Si2GeO6 (space group C222); PBE (remark: doubtful: the cell and its end members may not have kept one structure); excess enthalpy over a mechanical mixture of P6222 SiO2 and P6222 GeO2: 4.022 meV/atom